First-principles data

crystal  symmetry  case  functional  remark  result
Si3N4 on the polar faces of GaN  -  N atom (bonded to 2 Si at 1.69 Å with an angle of 131°; 4.8 Å from the defect's centre; 1.6 Å into the amorphous Si3N4 from the interface at the N face (000-1) of GaN) at an N vacancy (charge -1; 5.5 Å into the amorphous Si3N4 from the interface at the Ga face (0001) of GaN) in a stack  HSE06 ΔSCF  atoms' shifts narrowly missed their lab check; one small model of the interface; includes a wider rearrangement of the stack; atoms move off their sites; a bond of the stack has broken  N 1s core-level shift relative to the same atom in the defect-free structure -0.15 eV
non-crystalline Ta2O5 with 4.7 surface OH groups per square nanometer  -  (1-ethyl-1,4-cyclohexadiene)(ethylbenzene)ruthenium adsorbed, 1.27 nm² supercell  transition-state theory on rev-vdW-DF2//r2SCAN+rVV10  not checked against measurements; one patch of a glass that a learned potential made; the slab has a lower form  activation energy for molecular desorption from the Arrhenius equation at 250 °C 1.13 eV; log10 k_des (k_des in s⁻¹) for desorption of the intact molecule at 150 °C 5.0; log10 k_des (k_des in s⁻¹) for desorption of the intact molecule at 250 °C 7.6; log10 k_des (k_des in s⁻¹) for desorption of the intact molecule at 350 °C 9.4; log10 k_des (k_des in s⁻¹) for desorption of the intact molecule at 450 °C 10.6
Pd2Si  P-62m  H trapped at a vacancy of Pd, the lowest of the inequivalent Pd sites, H next to 2 Pd  RPBE on rescaled r2SCAN geometries  not checked against measurements  Eb of interstitial H to the vacancy (no ZPE, Eb > 0 for attraction) 0.33 eV; trapping energy of interstitial hydrogen at the vacancy (positive if trapping is favourable, including r2SCAN zero-point energy) 0.30 eV
Ru at the coincidence interface of Rh(111) with Ti-terminated TiN(111)  -  one solute atom per 1.00 nm², matched at 16:13 surface cells, rotated by 13.9°, TiN strained by -0.4% and -0.4%  DFT-PBEsol  the same calculation in r2SCAN missed its lab check; an idealized interface, with no sites tried inside the TiN; the conductor would break within itself first  Rice-Wang change in work of separation per solute atom, solute on the Rh fracture surface (negative if embrittling) -0.18 eV
Cl substituting for Cu at the coincidence interface of Al-terminated θ-CuAl2(001) with TiN(001)  -  interfacial solute density of one atom per 0.72 nm², 1:4 surface cells in coincidence at 0°, TiN side strained by 0.3% and 0.3%  DFT (r2SCAN)  this method missed its lab check; an idealized interface, with no sites tried inside the TiN  ΔW_sep per solute atom (Rice-Wang), solute on the CuAl2 fracture surface, negative for embrittlement -2.11 eV; solute-induced change in the work of separation per unit area, with the solute left on the CuAl2 fracture surface -0.47 J m-2
gas-phase dissociative ionization e⁻ + ZrCp(OH)2 → Zr(OH)2⁺ + Cp + 2 e⁻  -  -  r2SCAN-D4//ωB97X-D3(BJ)  not checked against measurements  0 K thermochemical limit for the reaction 10.53 eV
the gas-phase protolysis RuCp2 + HI → RuCpI + CpH  -  -  r2SCAN-D4//ωB97X-D3(BJ)  the same calculation in ωB97M-V missed its lab check on transition metals' reaction enthalpies  heat of reaction ΔH at 298 K 167.0 kJ mol⁻¹
Pca2₁ ZrO2 with 6.25% Y on cation sites and 3.12% F on anion sites  -  cell relaxed to zero stress, single Zr30Y2O62F2 SQS, all units switched together through Pbcm, oxygen penetrating the cation planes  DFT (LDA)  not checked against measurements  polarization reversal barrier 129.8 meV per formula unit; energy difference between the reversed and initial states at fixed dopant positions 0.0 meV per formula unit; spontaneous polarization Ps (half the switched charge along c) 64.4 μC/cm²
vapor-phase elimination of atomic H from CHF2CHF2 to give CHF2CF2  -  parent molecule: 1,1,2,2-tetrafluoroethane  PBE0-D3(BJ)//ωB97X-D3(BJ)  not checked against measurements  BDE at 0 K 4.18 eV
CH3CHCH3 surface species on a NiSi2(111) slab with silicon termination  -  -  r2SCAN+rVV10//rev-vdW-DF2  the same calculation in rev-vdW-DF2 missed its lab check  formation energy with CH4(g) and H2(g) as reference states 1.05 eV
SiFI3(a) → SiFI2(a) + I(a) on the (110) face of CsCl-prototype RuSi terminated by both Ru and Si  -  -  optB88-vdW//rev-vdW-DF2  the same calculation in rev-vdW-DF2 missed its lab check; the saddle is mainly another motion than the bond's breaking  barrier height from the adsorbed reactant to the transition state 0.06 eV; energy of the activated complex relative to the reactant in the gas phase -1.07 eV
non-crystalline SiO2 with 4.1 surface OH groups per square nanometer  -  reaction O-[C4H12NSi]* + MoCl5 → O-MoCl4* + [C4H12NSi]Cl at a full inhibitor layer of bis(dimethylamino)dimethylsilane (bound by SiMe2(NMe2)2 + H* → SiC4H12N* + C2H7N; 2.1 per nm²), 1.45 nm² supercell  HSE06-D3(BJ)//r2SCAN+rVV10  not checked against measurements; one patch of a glass that a learned potential made; the slab has a lower form  apparent activation energy relative to the separated reactants 1.71 eV; ΔE‡ (from the adsorbed state) 2.65 eV
Si(100)-(2×1), with one H on each dimer atom  -  (benzene)(1,3-cyclohexadiene)ruthenium adsorbed, 1.18 nm² cell  transition-state theory on HSE06-D3(BJ)//r2SCAN+rVV10  not checked against measurements  activation energy for molecular desorption from the Arrhenius equation at 250 °C 0.60 eV; log10 k_des (k_des in s⁻¹) for desorption of the intact molecule at 150 °C 10.1; log10 k_des (k_des in s⁻¹) for desorption of the intact molecule at 250 °C 11.5; log10 k_des (k_des in s⁻¹) for desorption of the intact molecule at 350 °C 12.4; log10 k_des (k_des in s⁻¹) for desorption of the intact molecule at 450 °C 13.0
loss of one H atom from adsorbed WO(OH) to the surface, forming WO2* and H*, on Si-terminated WSi2(112) in the tetragonal phase  -  -  harmonic transition-state theory on rev-vdW-DF2  this method missed its lab check on barriers  log10(kf/s⁻¹) at 200 °C 4.7; log10(kf/s⁻¹) at 300 °C 6.0; log10(kf/s⁻¹) at 400 °C 6.9
adsorbed GaCl3 on clean NiAl(110)  -  coverage 1.08 per nm², reacted: split into GaCl2 (on Al and Ni) and Cl (on Al and Ni), 1 Ga-Cl bond opened  vdW-DF2  the same calculation in r2SCAN+rVV10 missed its lab check; counts from the monomer, though the vapour can be largely dimers; other products may be lower  energy change on reactive adsorption of the gas-phase molecule (negative if exothermic) -1.59 eV
*MoF2 + *H → *MoF + *HF over Mo/N-terminated β-phase Mo2N(001)  -  -  optB88-vdW//rev-vdW-DF2  the same calculation in rev-vdW-DF2 missed its lab check  activation barrier from reactants adsorbed at infinite separation 1.95 eV
scission of surface-bound CH2C(O)CHCO into surface-bound CH2C(CH)O and CO on Ru(0001)  -  -  optB88-vdW//rev-vdW-DF2  not checked against measurements  reaction energy with each species adsorbed separately -0.07 eV
product complex of the gas-phase ligand exchange Al(N(CH3)2)3 + AlH3 → AlH(N(CH3)2)2 + AlH2(N(CH3)2)  -  total electron spin 0  ωB97X-D3(BJ)  -  aluminum–nitrogen distance for the bond that the reaction forms 1.95 Å; Al-N MBO (bond formed on reaction) 0.65
amorphous In-Ga-Zn oxide (In:Ga:Zn = 2:1:1)  -  O atom (bonded to 2 In and 2 Zn at 1.89 to 2.29 Å), defect-free, quenched sample 5  DFT (r2SCAN)  such values missed their lab check; a learned potential made the glass  ¹⁷O quadrupolar coupling constant C_Q 2.64 MHz; ηQ 0.12
the gas-phase ion-pair formation e⁻ + BHMeCl → BHMe⁺ + Cl⁻ + e⁻  -  -  r2SCAN-D4//ωB97X-D3(BJ)  not checked against measurements  0 K thermochemical limit for the reaction 8.80 eV
a Ge dangling bond (backed by three O) near the interface of GeO2 on Ge(001)  -  3.7 Å into the amorphous GeO2 from interface 2, total charge 0, reaction: Ge• + NH3 → Ge-NH2 + H  HISS  one path at one site in one model; the bonds that change differ from those named; an end point may not be fully relaxed; the end is hardly a minimum; the products have a lower arrangement; not checked against measurements  reverse activation energy 0.04 eV
pristine RuAl(110)  -  surface Ru atom (bonded to 6 Al and 4 Ru, and to O of the adsorbate; 0.1 Å above the adsorbate-free surface's top heavy atom) beside reacted MoO2Cl2 (split into Cl2MoO (on Al and Ru) and O (on Al and Ru)), adsorbed at an areal density of 1.00/nm²  r2SCAN on r2SCAN+rVV10 geometries  other products may be lower  ground-state QTAIM charge of Ru -1.34 e; atoms-in-molecules (AIM) charge on Ru with the core vacancy present and its charge counted -1.23 e
interstitial O in amorphous InGaZnO4 of low density (5.24 g/cm³)  -  charge -2, as an oxide ion, with O bonded to Ga at 1.84 Å, Zn at 1.90 Å, In at 2.14 Å  DFT (r2SCAN)  a learned potential made the glass  highest harmonic vibrational frequency of the defect atoms (host fixed) 653 cm-1; QTAIM charge of that O atom -1.30 e
gas-phase ion-pair formation e⁻ + GeMe2(OMe)2 → GeMe(OMe)2⁺ + CH3⁻ + e⁻  -  -  ωB97M-V//ωB97X-D3(BJ)  not checked against measurements  0 K thermochemical limit for the reaction 9.98 eV
(110)-oriented Si with a HfO2/SiO2 stack on top  -  Si dangling bond (backed by three Si, a centre of the Pb family) near the interface, 0.8 Å below the upper SiO2/Si(110) interface (interface 1), in the Si  hybrid DFT (HSE06)  one site in one model  total spin magnetisation in charge state 0 1 μB; d_min of the Si atom (bond to Si, q = 0) 2.311 Å; net atomic charge on the Si atom from IAO population analysis, charge state 0 -0.10 e; Hirshfeld spin on the main spin-bearing atom, Si, q = 0 0.56 μB
a-InGaZnO (In:Ga:Zn = 3:1:2)  -  In atom (with a share of the trapped electrons; neighbours O at 2.00, 2.25 and 2.39 Å; nearest metal In at 2.85 Å; 1.54 Å from the defect) at an O vacancy (charge 0; the missing O was bonded to 2 In, 1 Ga and 1 Zn; nearest metals In at 1.5 Å, In at 1.7 Å, Ga at 2.3 Å, Zn at 2.9 Å and Ga at 3.4 Å)  DFT (r2SCAN)  not checked against measurements; a learned potential made the glass; includes a lasting rearrangement of the glass; with the core hole its sign may differ  In 1s BE shift (initial state only) vs. mean In BE of the defect-free film 0.35 eV; initial-state chemical shift of the In 1s XPS binding energy from the same atom's defect-free value 0.28 eV
gas-phase dissociative ionization e⁻ + TiCl2(OMe)2 → TiCl(OMe)2⁺ + Cl + 2 e⁻  -  -  B2GP-PLYP-D3(BJ)//ωB97X-D3(BJ)  not checked against measurements  0 K thermochemical limit for the reaction 11.42 eV
inward diffusion of N at the ferromagnetic Co(0001) surface  -  2.1 × 10¹⁴ N atoms/cm², migration from the most favorable site no deeper than 2.15 Å to the most favorable one 2.15–4.3 Å deep  RPBE on rescaled rev-vdW-DF2 geometries  -  ZPE-uncorrected overall barrier 1.35 eV
wurtzite-structure GaN  -  +1% biaxial strain in the (0001) plane of the film  r2SCAN+rVV10  not checked against measurements  clamped static relative permittivity perpendicular to the c axis 9.85; static dielectric constant along c at fixed strain 10.66
reaction TiCpCl3(g) + 4 Al(CH3)3(g) + 13/2 H2(g) → Al3Ti(s) + AlCl3(g) + CpH(g) + 12 CH4(g)  -  -  RPBE//rev-vdW-DF2  this method missed its lab check, putting depositions too far uphill  E_elec(products) − E_elec(reactants) -8.47 eV; ΔrG at 200 °C, pi = 1 bar for every gas -7.83 eV; ΔrG at 300 °C, pi = 1 bar for every gas -7.90 eV; ΔrG at 400 °C, pi = 1 bar for every gas -7.94 eV
Si–O bond cleavage in SiF3-OSi(OH)3 (a cluster model of SiO2) by aqueous NH2OH attacking through its O atom  -  microsolvated by 3 extra waters, 1 mol/L etchant, associative route  ωB97M-V/SMD//B3LYP-D4  this method missed its lab check  ΔE_elec of the product complex vs. separated reactants -90.5 kJ mol⁻¹
Y-doped wurtzite GaN with Y on 8.33% of cation sites  -  film orientation (0001), -1% biaxial strain, Ga44Y4N48 simulation cell, one quasi-random structure  r2SCAN+rVV10  -  theoretical density 6.095 g cm⁻³; effective polar phonon frequency perpendicular to the c axis 548 cm-1; effective polar phonon frequency along the c axis 509 cm-1